low-density amorphous InGaZnO4 (5.24 g/cm³), Ga atom (neighbours O at 1.83, 1.85 and 1.90 Å; H at 1.60 Å; nearest metal Zn at 3.13 Å; 1.6 Å from the defect) at an O vacancy holding one H (charge +1; as H on metal; the missing O was bonded to 2 In, 1 Ga and 1 Zn; nearest metals Ga at 1.8 Å, Zn at 2.0 Å, In at 2.5 Å, In at 3.1 Å and In at 3.7 Å) | r²SCAN (remark: not checked against measurements; a learned potential made the glass; without the cell's charged background, about 0.2 eV higher per unit of positive charge; with the core hole its sign may differ) | Ga 1s BE shift (initial state only) vs. mean Ga BE of the defect-free film: -0.03 eV | initial-state ΔBE(Ga 1s) vs. the same atom without the defect: -0.10 eV
a-GaZnO (Ga:Zn = 5:1), Ga atom (bonded to 4 O; to 5 O without the defect; 2.20 Å from the defect) at an O vacancy (charge +2; the missing O was bonded to 4 Ga; nearest metals Ga at 1.9 Å, Ga at 2.1 Å, Ga at 2.2 Å, Ga at 2.4 Å and Ga at 3.6 Å) | r²SCAN (remark: not checked against measurements; a learned potential made the glass; without the cell's charged background, about 0.2 eV higher per unit of positive charge; with the core hole its sign may differ) | Ga 1s BE shift (initial state only) vs. mean Ga BE of the defect-free film: 0.47 eV | initial-state ΔBE(Ga 1s) vs. the same atom without the defect: 0.28 eV
amorphous In-Ga-Zn oxide (In:Ga:Zn = 3:2:1), Ga atom (bonded to 5 O; to 4 O without the defect; 2.62 Å from the defect) at interstitial H (charge -1; as a hydroxyl; nearest metals Zn at 2.6 Å, Ga at 2.6 Å, In at 2.8 Å, Ga at 2.9 Å and Zn at 3.3 Å) | r²SCAN (remark: not checked against measurements; a learned potential made the glass; metals trap two of the electrons, and in HSE06 such forms are almost never as stable as charge +1; includes a lasting rearrangement of the glass; without the cell's charged background, about 0.2 eV higher per unit of positive charge; with the core hole its sign may differ) | Ga 1s BE shift (initial state only) vs. mean Ga BE of the defect-free film: -0.23 eV | initial-state ΔBE(Ga 1s) vs. the same atom without the defect: -0.15 eV
amorphous Ga2O3, Ga atom (bonded to 5 O; 3.49 Å from the defect) at interstitial H (charge -1; as H on metal; nearest metals Ga at 1.5 Å, Ga at 2.7 Å, Ga at 2.9 Å, Ga at 3.1 Å and Ga at 3.4 Å) | r²SCAN (remark: not checked against measurements; a learned potential made the glass; usually not the lowest form at this charge; without the cell's charged background, about 0.2 eV higher per unit of positive charge; with the core hole its sign may differ) | Ga 1s BE shift (initial state only) vs. mean Ga BE of the defect-free film: -0.17 eV | initial-state ΔBE(Ga 1s) vs. the same atom without the defect: 0.03 eV
amorphous indium gallium zinc oxide with an atomic ratio of In:Ga:Zn = 1:2:1, Ga atom (bonded to 4 O; 2.86 Å from the defect) at an O vacancy (charge 0; the missing O was bonded to 1 In and 2 Ga; nearest metals Ga at 1.4 Å, In at 1.7 Å, Ga at 2.9 Å, Zn at 3.3 Å and Ga at 3.4 Å) | r²SCAN (remark: not checked against measurements; a learned potential made the glass; with the core hole its sign may differ) | Ga 1s BE shift (initial state only) vs. mean Ga BE of the defect-free film: -0.01 eV | initial-state ΔBE(Ga 1s) vs. the same atom without the defect: 0.41 eV
amorphous indium gallium zinc oxide with an atomic ratio of In:Ga:Zn = 1:3:2, Ga atom (bonded to 4 O; 3.50 Å from the defect) at an O vacancy holding two H (charge 0; as two H on metals; the missing O was bonded to 1 Ga and 3 Zn; nearest metals Ga at 1.8 Å, Zn at 2.0 Å, Zn at 2.2 Å, Zn at 2.2 Å and Ga at 3.0 Å) | r²SCAN (remark: not checked against measurements; a learned potential made the glass; with the core hole its sign may differ) | Ga 1s BE shift (initial state only) vs. mean Ga BE of the defect-free film: 0.06 eV | initial-state ΔBE(Ga 1s) vs. the same atom without the defect: 0.14 eV
amorphous indium gallium zinc oxide with an atomic ratio of In:Ga:Zn = 1:1:2, Ga atom (bonded to 5 O; 3.19 Å from the defect) at an O vacancy holding two H (charge +2; as one H on metal and a hydroxyl; the missing O was bonded to 2 In and 2 Zn; nearest metals Zn at 1.8 Å, In at 2.1 Å, In at 2.4 Å, Zn at 3.0 Å and Ga at 3.4 Å) | r²SCAN (remark: not checked against measurements; a learned potential made the glass; without the cell's charged background, about 0.2 eV higher per unit of positive charge; with the core hole its sign may differ) | Ga 1s BE shift (initial state only) vs. mean Ga BE of the defect-free film: -0.28 eV | initial-state ΔBE(Ga 1s) vs. the same atom without the defect: 0.08 eV
amorphous In-Ga oxide (In:Ga = 1:1), Ga atom (bonded to 4 O; to 5 O without the defect; 2.48 Å from the defect) at interstitial H (charge -1; as a hydroxyl; nearest metals Ga at 2.4 Å, Ga at 2.5 Å, In at 2.7 Å, In at 2.7 Å and Ga at 2.7 Å) | r²SCAN (remark: not checked against measurements; a learned potential made the glass; metals trap two of the electrons, and in HSE06 such forms are almost never as stable as charge +1; includes a lasting rearrangement of the glass; without the cell's charged background, about 0.2 eV higher per unit of positive charge; with the core hole its sign may differ) | Ga 1s BE shift (initial state only) vs. mean Ga BE of the defect-free film: 0.16 eV | initial-state ΔBE(Ga 1s) vs. the same atom without the defect: 0.00 eV
amorphous indium gallium zinc oxide with an atomic ratio of In:Ga:Zn = 2:2:1, Ga atom (neighbours O at 1.86, 1.87 and 1.88 Å; H at 1.57 Å; nearest metal Zn at 3.14 Å; 1.57 Å from the defect) at interstitial H (charge -1; as H on metal; nearest metals Ga at 1.6 Å, Ga at 2.4 Å, Zn at 2.5 Å, Zn at 3.0 Å and In at 3.5 Å) | r²SCAN (remark: not checked against measurements; a learned potential made the glass; usually not the lowest form at this charge; includes a lasting rearrangement of the glass; without the cell's charged background, about 0.2 eV higher per unit of positive charge; with the core hole its sign may differ) | Ga 1s BE shift (initial state only) vs. mean Ga BE of the defect-free film: 0.46 eV | initial-state ΔBE(Ga 1s) vs. the same atom without the defect: 0.12 eV
a-GaZnO (Ga:Zn = 1:5), Ga atom (with a share of the trapped electrons; neighbours O at 1.83, 1.89 and 1.90 Å; nearest metal Zn at 2.60 Å; 1.55 Å from the defect) at an O vacancy (charge 0; the missing O was bonded to 1 Ga and 2 Zn; nearest metals Ga at 1.6 Å, Zn at 1.6 Å, Zn at 1.7 Å, Zn at 3.2 Å and Ga at 3.3 Å) | r²SCAN (remark: not checked against measurements; a learned potential made the glass; with the core hole its sign may differ) | Ga 1s BE shift (initial state only) vs. mean Ga BE of the defect-free film: 0.28 eV | initial-state ΔBE(Ga 1s) vs. the same atom without the defect: 0.52 eV
amorphous In-Ga-Zn oxide (In:Ga:Zn = 1:4:1), Ga atom (bonded to 4 O; 3.44 Å from the defect) at an O vacancy holding one H (charge -1; as H on metal; the missing O was bonded to 1 In and 2 Ga; nearest metals Ga at 1.5 Å, In at 1.6 Å, Ga at 2.3 Å, Ga at 3.3 Å and Zn at 3.6 Å) | r²SCAN (remark: not checked against measurements; a learned potential made the glass; metals trap two of the electrons, and in HSE06 such forms are almost never as stable as charge +1; without the cell's charged background, about 0.2 eV higher per unit of positive charge; with the core hole its sign may differ) | Ga 1s BE shift (initial state only) vs. mean Ga BE of the defect-free film: 0.14 eV | initial-state ΔBE(Ga 1s) vs. the same atom without the defect: -0.02 eV
amorphous indium gallium zinc oxide with an atomic ratio of In:Ga:Zn = 3:1:2, Ga atom (bonded to 4 O; 3.77 Å from the defect) at interstitial H (charge +1; as a hydroxyl; nearest metals Zn at 2.3 Å, Zn at 2.3 Å, In at 2.6 Å, In at 2.9 Å and In at 3.0 Å) | r²SCAN (remark: not checked against measurements; a learned potential made the glass; without the cell's charged background, about 0.2 eV higher per unit of positive charge; with the core hole its sign may differ) | Ga 1s BE shift (initial state only) vs. mean Ga BE of the defect-free film: 0.46 eV | initial-state ΔBE(Ga 1s) vs. the same atom without the defect: 0.12 eV
amorphous In-Ga-Zn oxide (In:Ga:Zn = 1:3:6), Ga atom (bonded to 4 O; 3.18 Å from the defect) at interstitial H (charge +1; as a hydroxyl; nearest metals Ga at 2.4 Å, Zn at 2.4 Å, Zn at 2.6 Å, Ga at 3.2 Å and Zn at 3.4 Å) | r²SCAN (remark: not checked against measurements; a learned potential made the glass; without the cell's charged background, about 0.2 eV higher per unit of positive charge; with the core hole its sign may differ) | Ga 1s BE shift (initial state only) vs. mean Ga BE of the defect-free film: 0.01 eV | initial-state ΔBE(Ga 1s) vs. the same atom without the defect: 0.05 eV
amorphous indium gallium zinc oxide with an atomic ratio of In:Ga:Zn = 4:2:3, Ga atom (bonded to 4 O; 3.42 Å from the defect) at interstitial H (charge -1; as H on metal; nearest metals In at 2.0 Å, In at 2.0 Å, In at 2.3 Å, Zn at 3.0 Å and Zn at 3.0 Å) | r²SCAN (remark: not checked against measurements; a learned potential made the glass; usually not the lowest form at this charge; includes a lasting rearrangement of the glass; without the cell's charged background, about 0.2 eV higher per unit of positive charge; with the core hole its sign may differ) | Ga 1s BE shift (initial state only) vs. mean Ga BE of the defect-free film: -0.04 eV | initial-state ΔBE(Ga 1s) vs. the same atom without the defect: -0.03 eV
amorphous In-Ga oxide (In:Ga = 1:2), Ga atom (bonded to 4 O; to 5 O without the defect; 2.27 Å from the defect) at an O vacancy (charge 0; the missing O was bonded to 1 In and 3 Ga; nearest metals In at 1.8 Å, Ga at 1.9 Å, Ga at 2.3 Å, Ga at 2.3 Å and Ga at 3.2 Å) | r²SCAN (remark: not checked against measurements; a learned potential made the glass; with the core hole its sign may differ) | Ga 1s BE shift (initial state only) vs. mean Ga BE of the defect-free film: 0.57 eV | initial-state ΔBE(Ga 1s) vs. the same atom without the defect: 0.21 eV
a-GaZnO (Ga:Zn = 1:1), Ga atom (bonded to 4 O; 3.06 Å from the defect) at an O vacancy (charge +2; the missing O was bonded to 2 Ga and 2 Zn; nearest metals Ga at 2.5 Å, Zn at 2.6 Å, Zn at 3.0 Å, Ga at 3.1 Å and Zn at 3.1 Å) | r²SCAN (remark: not checked against measurements; a learned potential made the glass; without the cell's charged background, about 0.2 eV higher per unit of positive charge; with the core hole its sign may differ) | Ga 1s BE shift (initial state only) vs. mean Ga BE of the defect-free film: 0.25 eV | initial-state ΔBE(Ga 1s) vs. the same atom without the defect: 0.23 eV
amorphous In-Ga oxide (In:Ga = 1:5), Ga atom (bonded to 5 O; 3.69 Å from the defect) at an O vacancy (charge 0; the missing O was bonded to 3 Ga; nearest metals Ga at 1.5 Å, Ga at 1.8 Å, Ga at 2.1 Å, Ga at 3.2 Å and Ga at 3.5 Å) | r²SCAN (remark: not checked against measurements; a learned potential made the glass; with the core hole its sign may differ) | Ga 1s BE shift (initial state only) vs. mean Ga BE of the defect-free film: -0.20 eV | initial-state ΔBE(Ga 1s) vs. the same atom without the defect: -0.06 eV
amorphous indium gallium zinc oxide with an atomic ratio of In:Ga:Zn = 2:1:1, Ga atom (neighbours O at 1.83, 1.87, 1.88 and 1.92 Å; nearest metal Ga at 2.73 Å; 2.25 Å from the defect) at an O vacancy (charge +2; the missing O was bonded to 2 Ga and 1 Zn; nearest metals Zn at 2.0 Å, Ga at 2.2 Å, Ga at 2.3 Å, Ga at 2.5 Å and Ga at 3.3 Å) | r²SCAN (remark: not checked against measurements; a learned potential made the glass; without the cell's charged background, about 0.2 eV higher per unit of positive charge; with the core hole its sign may differ) | Ga 1s BE shift (initial state only) vs. mean Ga BE of the defect-free film: 0.97 eV | initial-state ΔBE(Ga 1s) vs. the same atom without the defect: 0.71 eV